Computed values

Q: What does PBEsol give for the band of the bend of OH bonded to B and Hf (mixed with the bend of OH bonded to Hf and Si; the lower in wavenumber of 2 such; one mode per cell) at the reacting site after the step B-O-H* + HfCl4 → B-O-HfCl3* + HCl (earlier: BCl3 binds at O-H and loses Cl as HCl, then H2O replaces the grafted group's Cl with OH, releasing HCl (twice)) on α-cristobalite SiO2(101) with a single-silanol density of 4.9 nm⁻² (simulation cell of 1.6 nm²) (remark: not checked against measurements; the product may have lower forms; rough, from few k-points)?
A: The infrared intensity (per cell, summed over both in-plane directions) is 55 km/mol.

Q: What does HSE06 ΔSCF give for a Hf atom (bonded to 5 O at 1.89 to 2.17 Å; 3.2 Å from the defect's centre; 2.2 Å into the amorphous HfO2 from the interface) at an O vacancy with 2 La in place of 2 Hf beside it (charge +2; 1.5 Å into the amorphous HfO2 from the interface) in a stack of a-HfO2/a-In2O3 stack (remark: atoms' shifts narrowly missed their lab check; one small model of the interface; includes a wider rearrangement of the stack; the frozen core made Hf's shifts 21% too large in test molecules)?
A: The core-level Hf 4f binding-energy shift (relative to the same atom without the defect) is -0.03 eV.

Q: What does rev-vdW-DF2//r²SCAN+rVV10 give for the reaction O-H* + Ga(NMe2)3 → O-Ga(NMe2)2* + HNMe2 (first ligand exchange) on β-phase Ga2O3(010) surface after hydroxylation, with areal densities of 5.8 nm⁻² for terminal OH and 5.8 nm⁻² for bridging OH (surface supercell of 1.37 nm²) (remark: r2SCAN+rVV10 missed its lab check on barriers; a higher saddle may lie on the way; other bonds change too; the saddle covers only a later part of the step; the saddle covers only part of the step)?
A: The reverse barrier (from the adsorbed products) is 0.14 eV.

Q: What does r²SCAN on HSE06 geometries give for a La dopant on a Hf site adjacent to a Cu interstitial in monoclinic hafnium oxide (charge +1, spin 1/2, about C1 symmetry, nucleus: O with 1 Cu at 1.92 Å and 3 Hf at 2.13 to 2.21 Å, 1.92 Å from the atom with the most spin)?
A: The quadrupole coupling eQVzz/h of ¹⁷O is -3.48 MHz and the net spin on the atom (in its Voronoi cell) is 0.108 electrons.

Q: What does optB88-vdW//rev-vdW-DF2 give for the reaction CH3C(O)2CHC(CH2)O* → CH3C(O)2CHC(CH)O* + H* on Rh(100) (remark: the same calculation in rev-vdW-DF2 missed its lab check)?
A: The activation barrier from the adsorbed reactant is 0.89 eV.

Q: What does HISS give for Cu on Al's site in alpha-Al2O3 in R-3c (net spin 1 μB at charge +1 and 2 μB at charge 0) (remark: this method missed its lab check)?
A: The transition level above valence band (+1/0) is 0.50 eV and the transition level below conduction band (+1/0) is 8.95 eV.

Q: What does r2SCAN give for a Zn atom (neighbours O at 1.99, 2.00 and 2.03 Å; H at 1.73 Å; nearest metal Zn at 2.73 Å; 1.73 Å from the defect) at an O vacancy with one H 2.3 Å away (charge +1; as H on metal; the missing O was bonded to 1 In, 1 Ga and 1 Zn; the metals nearest to the vacant site are In at 2.1 Å, Zn at 2.4 Å, Ga at 3.3 Å, In at 3.5 Å and Zn at 3.7 Å) in amorphous InGaZnO4 of low density (5.24 g/cm³) (remark: such values missed their lab check; a learned potential made the glass; includes a lasting rearrangement of the glass)?
A: The quadrupole coupling C_Q of ⁶⁷Zn is 14.1 MHz and the field-gradient asymmetry η is 0.86.

Task: estimate the LC-ωPBE-D3(BJ)/SMD//B3LYP-D4 result for the In(OH)2(H2O)-PH2 + H2O2 reaction in water (In–P bond oxidation, cluster model of InP) (stepwise oxidation mechanism, 4 additional explicit waters, etchant concentration 1 mol/L) (remark: this method missed its lab check; includes the metal's uptake of water; the metal may hold too few waters).
Answer: Gibbs energy of the reactant complex relative to the separated reactants (25 °C) -13.6 kJ/mol, Gibbs energy of the first transition state relative to the separated reactants (P-O forms, O-O breaks and 2 H transfers, 25 °C) 118.8 kJ/mol, Gibbs energy of the first intermediate relative to the separated reactants (with the bond whole and no new group other than water on the metal after the oxidant has split, 25 °C) -348.4 kJ/mol, Gibbs energy of the second transition state relative to the separated reactants (2 H transfers, 25 °C) -317.3 kJ/mol, Gibbs energy of the second intermediate relative to the separated reactants (with the bond whole and no new group other than water on the metal after the oxidant has split, 25 °C) -318.4 kJ/mol and Gibbs energy of the third transition state relative to the separated reactants (In-P breaks, 25 °C) -304.2 kJ/mol

Q: What does HISS give for an Au substitutional adjacent to a Sn substitutional in diamond cubic silicon in Fd-3m, No. 227 (net magnetization 1 μB (q = 0), 0 μB (q = -1)) (remark: such barriers missed their lab check, and real ones can be far lower)?
A: The Marcus capture barrier (electron capture at charge 0) is 0.18 eV and the Marcus capture barrier (hole capture at charge -1) is 0.97 eV.

Task: estimate the r2SCAN result for Mg/Ta co-doped tetragonal Hf0.5Zr0.5O2 (P42/nmc) with 3.12% Mg and 6.25% Ta on the cation sites (zero stress, one Zr15Hf14Ta2MgO64 special quasirandom structure (SQS)) (remark: the same calculation in r2SCAN+rVV10 missed its lab check; functionals disagree widely).
Answer: mean static permittivity (at fixed strain) 73.9, lowest principal static permittivity (at fixed strain) 19.0, middle principal static permittivity (at fixed strain) 74.6 and highest principal static permittivity (at fixed strain) 128.1

Task: estimate the r²SCAN+rVV10 result for the TiN/o-Hf0.5Zr0.5O2/TiN stack in short circuit ((001)-oriented Pca2_1 film, Ti-terminated (111) electrodes) (8 cation planes thick, ordered alloy, rock-salt TiN strained to fit the film, single domain, polarization counted from cubic fluorite, with Ge in place of all the outermost cations at its top interface, polarized away from the top interface) (remark: not checked against measurements; an interface reacted; the film became distorted at an interface; the reference film became distorted at an interface).
Answer: shift of the top interface's electron barrier from the stoichiometric interface's 1.43 eV

Q: What does RPBE//rev-vdW-DF2 give for the reaction SiH2Cl2* → SiHCl2* + H* on Ni/Si-terminated NiSi(111) precovered with 1.7 CH2CHCH2 per nm² (1.16 nm² cell) (remark: not checked against measurements)?
A: The reaction energy (each species adsorbed separately) is -1.15 eV.

Q: What does r2SCAN give for a Zn atom (neighbours O at 1.94, 2.02, 2.03 and 2.04 Å; nearest metal In at 3.03 Å; 2.08 Å from the defect) at an O vacancy holding one H (charge 0; as H on metal; the missing O was bonded to 2 Ga and 1 Zn; nearest metals Ga at 1.8 Å, Ga at 1.9 Å, Zn at 2.1 Å, Zn at 3.5 Å and In at 3.7 Å) in amorphous mixed oxide of indium, gallium and zinc in the atomic proportions 1:4:1 (remark: a learned potential made the glass; it may ionize in a larger cell; this form is never the stable one in HSE06)?
A: The net s spin on the atom (in its PAW sphere) is 0.007 electrons, the net p spin on the atom (in its PAW sphere) is 0.009 electrons and the net d spin on the atom (in its PAW sphere) is 0.010 electrons.

Q: What does RPBE//rev-vdW-DF2 give for HCOOH(ads) → HCO(ads) + OH(ads) on Ru(0001) at an acac precoverage of 2.5 nm⁻² (1.59 nm² cell, acac: acetylacetonate) (remark: an adsorbed state may be short-lived; the top lies below the separated reactants or products)?
A: The reverse activation barrier from the separately adsorbed products is 0.66 eV.

Q: What does r²SCAN with HSE06 band edges give for a N interstitial in InAl3P4 in P-43m, No. 215 (alloy with ordered site occupancies, growth conditions best suited to forming the defect, μ_N − μ_N(elemental) = -1.76 eV) (remark: a lower state may be missing; not checked against measurements)?
A: The formation energy with Fermi level at valence band top (charge +2) is 2.76 eV, the formation energy with Fermi level at valence band top (charge +1) is 2.90 eV, the formation energy with Fermi level at valence band top (charge 0) is 3.51 eV, the formation energy with Fermi level at valence band top (charge -1) is 4.91 eV, the formation energy with Fermi level at valence band top (charge -2) is 8.19 eV and the formation energy with Fermi level at valence band top (charge -3) is 10.10 eV.

Q: What does BEEF-vdW on rev-vdW-DF2 geometries give for an ordered monolayer of the alkyne C20H38 (R-C≡CH → RCC* + ½ H2, R = octadecyl) on bare Al(111) surface (remark: this kind of calculation missed its lab check)?
A: The packing density with the lowest energy per molecule (out of 3.63, 4.15 and 4.84) is 3.63 molecules/nm².

Q: What does r²SCAN ΔSCF on r²SCAN+rVV10 geometries give for an N atom (in C2H6N; bonded to 2 C, and to Ti of the surface) of the adsorbed product of the step W(NtBu)2(NMe2)2 → W(NtBu)2(NMe2)* + NMe2* on clean (100)-oriented TiN surface (adsorbed at an areal density of 0.86/nm²) (remark: its lab check passed, but had no case like this; the product may have lower forms)?
A: The core-level N 1s binding energy (from the Fermi level, calibrated to one measured line) is 397.86 eV, the core-level N 1s binding-energy shift (relative to the substrate's own line) is 0.64 eV, the initial-state part of the N 1s shift (relative to the substrate's own line) is -0.36 eV and the final-state (screening) part of the N 1s shift (relative to the substrate's own line) is 1.00 eV.

Q: What does HSE06 give for Sn on Ga's site next to a vacancy of Ga in zinc-blende GaAs in F-43m (charge -1, spin 1/2, about C1 symmetry, nucleus: As with 4 Ga at 2.45 to 2.48 Å, 4.09 Å from the atom with the most spin) (remark: probably depends on the cell's size; sensitive to the k-mesh)?
A: The quadrupole coupling eQVzz/h of ⁷⁵As is 14.6 MHz, the field-gradient asymmetry η is 0.40, the net spin on the atom (in its Voronoi cell) is 0.045 electrons, the net s spin on the atom (in its PAW sphere) is 0.001 electrons and the net p spin on the atom (in its PAW sphere) is 0.027 electrons.

Q: What does HSE06 give for interstitial Mo in rhombohedral Bi2Te3 in R-3m?
A: The distance from the Mo atom to its nearest neighbour, Te (charge +3) is 2.83 Å, the distance from the Mo atom to its nearest neighbour, Te (charge +1) is 2.78 Å and the distance from the Mo atom to its nearest neighbour, Te (charge 0) is 2.81 Å.

Task: estimate the rev-vdW-DF2 result for Ni(cyclo[CCHCHCHCH])(CH2CHCH2) adsorbed on Al-terminated NiAl(100) (remark: this method missed its lab check; an adsorbate's ring lies on the surface, and has nearly left its metal).
Answer: formation energy (against Ni(s), CH4(g) and H2(g)) 6.10 eV

Task: estimate the HSE06 result for a B substitutional adjacent to a Be substitutional in carbon (C) in Fd-3m, No. 227 (lowest formation energy configuration for each q) (remark: the pair may not be bound).
Answer: change in formation energy at a hydrostatic volume change of -1.5% (charge -2, Fermi level at the valence band top) 259 meV, change in formation energy at a hydrostatic volume change of +1.5% (charge -2, Fermi level at the valence band top) -259 meV, change in formation energy at -2% biaxial strain in the (001) plane in the most favourable orientation (charge -2, Fermi level at the valence band top) 289 meV, change in formation energy at +2% biaxial strain in the (001) plane in the most favourable orientation (charge -2, Fermi level at the valence band top) -1138 meV, change in formation energy at -1% strain under uniaxial stress along [110] in the most favourable orientation (charge -2, Fermi level at the valence band top) 5 meV and change in formation energy at +1% strain under uniaxial stress along [110] in the most favourable orientation (charge -2, Fermi level at the valence band top) -311 meV

Q: What does r2SCAN give for La diffusion via vacancies in ruthenium monosilicide (RuSi) in Pm-3m, No. 221 (Si-substitutional, in a pair with V_Si, rich limits at Δμi = 0 or zero vacancy formation energy, whichever is reached first, without other compounds) (remark: this method missed its lab check; diffusion in real samples may be far faster)?
A: The activation energy of diffusion with equilibrium vacancies (Ru-rich) is 1.51 eV and the activation energy of diffusion with equilibrium vacancies (Si-rich) is 1.78 eV.

Task: estimate the r2SCAN result for a N dopant on a C site adjacent to a N interstitial in 4H-silicon carbide (C k-site, spin moment 1 μB at q = +1, 0 μB at q = 0, not the ground-state structure at q = 0 but a metastable one) (remark: it has rearranged away from the named sites).
Answer: mass-weighted displacement ΔQ between the charge states (+1/0) 2.48 amu^½ Å and largest displacement of an atom between the charge states (+1/0) 0.35 Å

Q: What does HSE06 give for a Ga dopant on an Al site adjacent to a Si dopant on an Al site in wurtzite aluminum nitride in P63mc, No. 186 (lowest formation energy configuration for each q) (remark: not checked against measurements)?
A: The relaxation volume (charge +1, Fermi level at the valence band top) is -1.4 Å³, the relaxation volume (charge +1, Fermi level at the conduction band bottom) is 5.6 Å³, the slope of the formation energy with tensile biaxial strain in the (001) plane (charge +1, Fermi level at the valence band top) is 147 meV/%, the slope of the formation energy with tensile strain under uniaxial stress along [100] (charge +1, Fermi level at the valence band top, minimum over orientations) is 51 meV/% and the slope of the formation energy with tensile strain under uniaxial stress along [100] (charge +1, Fermi level at the valence band top, maximum over orientations) is 53 meV/%.

Q: What does r2SCAN give for a Mg dopant on a Si site adjacent to a Si-on-N antisite in beta-silicon nitride (on N bonded to 3 Si at 1.74 Å on average, magnetization 1 μB per cell at charge -2 and 0 μB per cell at charge -3) (remark: the pair isn't bound at some charges; such energies were too low in their lab check)?
A: The vertical emission energy if radiative (electron capture at charge -2) is 0.20 eV, the vertical photoionization energy (electron release from charge -3) is 2.40 eV, the vertical emission energy if radiative (hole capture at charge -3) is 2.59 eV and the vertical photoionization energy (hole release from charge -2) is 4.78 eV.

Task: estimate the HSE06 on r²SCAN+rVV10 geometries result for (Be, Si)-codoped w-GaN with Be on 25% and Si on 25% of cation sites (σ = 0, Ga24Be12Si12N48 SQS (one configuration), homogeneous P reversal, wurtzite → h-BN-like → inverted wurtzite) (remark: not checked against measurements).
Answer: switching barrier 484.0 meV per formula unit

Q: What does r2SCAN give for an excess Rh atom in non-crystalline ZrO2 (charge +1, Fermi level at the gap centre, ⟨lowest-energy site⟩ averaged over the simulation cells) (remark: not checked against measurements; a learned potential made the glass)?
A: The solution energy (against bulk Rh) is 1.50 eV and the solution energy (against a free Rh atom) is -3.91 eV.

Q: What does r2SCAN give for an O atom (bonded to 1 In, 2 Ga and 1 Zn; 3.18 Å from the defect) at an O vacancy (charge +2; the missing O was bonded to 1 In and 2 Ga; nearest metals Ga at 2.0 Å, In at 2.4 Å, Ga at 3.0 Å, Ga at 3.1 Å and Ga at 3.2 Å) in amorphous In-Ga-Zn oxide (In:Ga:Zn = 1:2:1) (remark: not checked against measurements; a learned potential made the glass; without the cell's charged background, about 0.2 eV higher per unit of positive charge; with the core hole its sign may differ)?
A: The initial-state O 1s binding-energy shift (relative to its element's mean in the defect-free film) is 0.73 eV and the initial-state O 1s binding-energy shift (relative to the same atom without the defect) is -0.07 eV.

Task: estimate the binary-encounter-Bethe (BEB) theory on Hartree-Fock orbitals with an ωB97M-V threshold result for gaseous BBr3(NHMe2) (name: tribromo(dimethylamine)boron) (remark: this method missed its lab check).
Answer: peak total electron-impact ionization cross section 21.3 Å²

Task: estimate the HSE06 result for a Nb dopant on a Sn site adjacent to a Zn dopant on a Sn site in rutile tin dioxide (charge 0, spin 1/2, about Cs symmetry, nucleus: Sn with 6 O at 2.05 to 2.07 Å, 4.8 Å from the atom with the most spin, mean of 2 alike).
Answer: net spin on the atom (in its Voronoi cell) 0.000 electrons

Q: What does LAK on r²SCAN geometries give for an In atom (bonded to 6 O; 4.00 Å from the defect) at an O vacancy holding one H (charge -1; as H on metal; the missing O was bonded to 1 In and 2 Zn; nearest metals Zn at 1.7 Å, Zn at 1.9 Å, In at 2.1 Å, Zn at 3.3 Å and Zn at 3.5 Å) in amorphous In-Zn mixed oxide with a molar In-to-Zn ratio of 1:1 (remark: such values missed their lab check, which had only other elements; a learned potential made the glass; it may ionize in a larger cell; metals trap two of the electrons, and in HSE06 such forms are almost never as stable as charge +1; the sign means little, as η is near 1)?
A: The quadrupole coupling C_Q of ¹¹⁵In is -157 MHz.

Task: estimate the r2SCAN result for an O vacancy near the interface of orthorhombic HfO2(100) on amorphous SiO2 (0.7 Å into the orthorhombic HfO2 from interface 1, at a site bonded to 2 Hf) (remark: one site in one model; the same calculation in HSE06 missed its lab check).
Answer: transition level above valence band of orthorhombic HfO2 (+1/0) 4.13 eV